clean Co(0001) surface, reaction HfCl4 → HfCl4* (between the inhibitors) at a full inhibitor layer of (dimethylamino)trimethylsilane (bound by SiMe3(NMe2) → SiC5H14N* + ½ H2; 2.0 per nm²), lateral cell area 1.47 nm², under 10 Pa of gas / transition-state theory on r2SCAN+rVV10 (remark: not checked against measurements; from a constrained structure, not a true saddle; the inhibitors move aside, over an unknown barrier; the product can fall back, so it assumes a further step that takes 1 s; the top may be a constrained point on the way into the layer; with estimated vibrations) / log10 of the net rate per site in s⁻¹ at 150 °C, ignoring competing reactions 4.1 / log10 of the net rate per site in s⁻¹ at 250 °C, ignoring competing reactions 3.7 / log10 of the net rate per site in s⁻¹ at 350 °C, ignoring competing reactions 2.7
amorphous SiO2 with 4.1 OH per nm², reaction OctSH → C8H17S* + H* (by S-H scission, opening one of the surface's Si-O bonds; OctSH = 1-octanethiol), 2.90 nm² cell, gas at 10 Pa / transition-state theory on HSE06-D3(BJ)//r2SCAN+rVV10 (remark: r2SCAN+rVV10 missed its lab check on sticking probabilities; a lower path may exist; one patch of a glass that a learned potential made; the product can fall back, so it assumes a further step that takes 1 s; the slab has a lower form; with estimated vibrations) / log10 of the net rate per site in s⁻¹ at 150 °C, ignoring competing reactions -11.4 / log10 of the net rate per site in s⁻¹ at 250 °C, ignoring competing reactions -11.8 / log10 of the net rate per site in s⁻¹ at 350 °C, ignoring competing reactions -12.4 / log10 of the net rate per site in s⁻¹ at 450 °C, ignoring competing reactions -12.8
β-Si3N4(0001) slab carrying 6.0 OH and 6.0 NH surface groups per nm², reaction O-H* + Ru(EtCp)(dmpd) → O-Ru(EtCp)* + Hdmpd (Ru(EtCp)(dmpd) = (2,4-dimethylpentadienyl)(ethylcyclopentadienyl)ruthenium), lateral cell area 1.50 nm², under 10 Pa of gas / transition-state theory on r2SCAN+rVV10 (remark: this method missed its lab check on sticking probabilities; the slab has a lower form) / log10 of the net rate per site in s⁻¹ at 150 °C, ignoring competing reactions -9.2 / log10 of the net rate per site in s⁻¹ at 250 °C, ignoring competing reactions -6.3 / log10 of the net rate per site in s⁻¹ at 350 °C, ignoring competing reactions -4.3 / log10 of the net rate per site in s⁻¹ at 450 °C, ignoring competing reactions -3.1
amorphous Al2O3 with 7.2 OH/nm², reaction [C5H9O2]* + Mo(CO)6 → [C5H9O2]Mo(CO)5* + CO at a full inhibitor layer of pivalic acid (bound by tBuCOOH + OH* → C5H9O2* + H2O; 3.6 per nm²), less one molecule per cell,, lateral cell area 1.11 nm², under 10 Pa of gas / transition-state theory on optB88-vdW//r2SCAN+rVV10 (remark: not checked against measurements; one patch of a glass that a learned potential made; the slab has a lower form; with estimated vibrations) / log10 of the net rate per site in s⁻¹ at 150 °C, ignoring competing reactions -13.6 / log10 of the net rate per site in s⁻¹ at 250 °C, ignoring competing reactions -11.1 / log10 of the net rate per site in s⁻¹ at 350 °C, ignoring competing reactions -9.3
clean W(110) surface, reaction HfCp(OMe)3 → Hf(C5H5)(OMe)2* + OMe* (HfCp(OMe)3 = (cyclopentadienyl)trimethoxohafnium) at a full inhibitor layer of acetylacetone (enol) (bound by Hacac → C5H7O2* + ½ H2; 2.7 per nm²), lateral cell area 1.48 nm², under 10 Pa of gas / transition-state theory on rev-vdW-DF2//r2SCAN+rVV10 (remark: not checked against measurements; the product can fall back, so it assumes a further step that takes 1 s; with estimated vibrations) / log10 of the net rate per site in s⁻¹ at 150 °C, ignoring competing reactions -30.6 / log10 of the net rate per site in s⁻¹ at 250 °C, ignoring competing reactions -26.5 / log10 of the net rate per site in s⁻¹ at 350 °C, ignoring competing reactions -25.1
amorphous HfO2 with 6.7 OH per nm², reaction O-H* + Si(nPr)(OMe)3 → O-Si(nPr)(OMe)2* + MeOH (Si(nPr)(OMe)3 = trimethoxy(propyl)silane), 1.19 nm² cell, gas at 10 Pa / transition-state theory on ωB97M-V//r2SCAN+rVV10 (remark: r2SCAN+rVV10 missed its lab check on sticking probabilities; one patch of a glass that a learned potential made; other bonds change too) / log10 of the net rate per site in s⁻¹ at 150 °C, ignoring competing reactions 0.4 / log10 of the net rate per site in s⁻¹ at 250 °C, ignoring competing reactions 0.9 / log10 of the net rate per site in s⁻¹ at 350 °C, ignoring competing reactions -0.1 / log10 of the net rate per site in s⁻¹ at 450 °C, ignoring competing reactions -0.9
bare TiN(100) slab, reaction [C4H9S]* + Ru(chd)(CO)3 → [C4H9S]Ru(chd)(CO)2* + CO (Ru(chd)(CO)3 = tricarbonyl(1,3-cyclohexadiene)ruthenium) at a full inhibitor layer of butanethiol (bound by BuSH → C4H9S* + ½ H2; 5.6 per nm²), lateral cell area 1.78 nm², under 10 Pa of gas / transition-state theory on r2SCAN+rVV10 (remark: not checked against measurements; from a constrained structure, not a true saddle; its electronic state is in doubt; the final products' energy is unknown; the reference layer relaxed to a lower form; with estimated vibrations) / log10 of the net rate per site in s⁻¹ at 150 °C, ignoring competing reactions -64.6 / log10 of the net rate per site in s⁻¹ at 250 °C, ignoring competing reactions -52.8 / log10 of the net rate per site in s⁻¹ at 350 °C, ignoring competing reactions -44.8
bare Ru(0001), reaction Hf(NO3)4 → HfN4O12* (with its ring open) at a full inhibitor layer of aniline (bound by aniline → C6H6N* + ½ H2; 1.9 per nm²), less one molecule per cell,, 1.57 nm² cell, gas at 10 Pa / transition-state theory on optB88-vdW//r2SCAN+rVV10 (remark: not checked against measurements; from a constrained structure, not a true saddle; other bonds change too; with estimated vibrations) / log10 of the net rate per site in s⁻¹ at 150 °C, ignoring competing reactions 4.1 / log10 of the net rate per site in s⁻¹ at 250 °C, ignoring competing reactions 4.0 / log10 of the net rate per site in s⁻¹ at 350 °C, ignoring competing reactions 4.0
clean Cu(111) surface, reaction MoCp2H2 → MoH2(C5H5)* + C5H5* (MoCp2H2 = bis(cyclopentadienyl)dihydridomolybdenum), lateral cell area 0.88 nm², under 10 Pa of gas / transition-state theory on r2SCAN+rVV10 (remark: this method missed its lab check on sticking probabilities; a higher saddle may lie on the way; the product can fall back, so it assumes a further step that takes 1 s; the saddle covers only part of the step; with estimated vibrations) / log10 of the net rate per site in s⁻¹ at 150 °C, ignoring competing reactions -1.5 / log10 of the net rate per site in s⁻¹ at 250 °C, ignoring competing reactions -1.4 / log10 of the net rate per site in s⁻¹ at 350 °C, ignoring competing reactions -2.9 / log10 of the net rate per site in s⁻¹ at 450 °C, ignoring competing reactions -4.3
hydroxylated monoclinic ZrO2(-111) with 4.5 bridging OH nm⁻², reaction [C4H10O3P]H* + MoO2Cl2 → [C4H10O3P]MoO2Cl* + HCl at a full inhibitor layer of butylphosphonic acid (bound by BuPO3H2 + OH* → PC4H10O3* + H2O; 4.5 per nm²), lateral cell area 1.33 nm², under 10 Pa of gas / transition-state theory on r2SCAN+rVV10 (remark: not checked against measurements; a chelated product may be lower; an unconfirmed saddle; the reference layer relaxed to a lower form; the separated products may be too high; with estimated vibrations) / log10 of the net rate per site in s⁻¹ at 250 °C, ignoring competing reactions -2.5 / log10 of the net rate per site in s⁻¹ at 400 °C, ignoring competing reactions -2.0 / log10 of the net rate per site in s⁻¹ at 550 °C, ignoring competing reactions -1.6
(3 NH2 + 1 NH3) per 4 top Al atoms on AlN(0001), reaction N-H* + MoOCl4 → N-MoOCl3* + HCl, lateral cell area 1.00 nm², under 10 Pa of gas / transition-state theory on r2SCAN+rVV10 (remark: this method missed its lab check on sticking probabilities; an electron probably moves on adsorption; other bonds change too; the adsorbed by-product has given its proton to another atom; the adsorbed molecule is an ion; the polar slab has an unscreened field) / log10 of the net rate per site in s⁻¹ at 150 °C, ignoring competing reactions 0.4 / log10 of the net rate per site in s⁻¹ at 250 °C, ignoring competing reactions 0.1 / log10 of the net rate per site in s⁻¹ at 350 °C, ignoring competing reactions -0.1 / log10 of the net rate per site in s⁻¹ at 450 °C, ignoring competing reactions -0.2
clean Mo(110) surface, reaction [C2H5O]* + Mo(CO)6 → [C2H5O]Mo(CO)5* + CO at a full inhibitor layer of ethanol (bound by EtOH → C2H5O* + ½ H2; 5.9 per nm²), less one molecule per cell,, lateral cell area 1.54 nm², under 10 Pa of gas / transition-state theory on optB88-vdW//r2SCAN+rVV10 (remark: not checked against measurements; a structure isn't fully relaxed; an upper limit; from a constrained structure, not a true saddle; other bonds change too; the final products' energy is unknown; the reference layer relaxed to a lower form; the true top may be higher; with estimated vibrations) / log10 of the net rate per site in s⁻¹ at 150 °C, ignoring competing reactions -32.7 / log10 of the net rate per site in s⁻¹ at 250 °C, ignoring competing reactions -24.0 / log10 of the net rate per site in s⁻¹ at 350 °C, ignoring competing reactions -18.0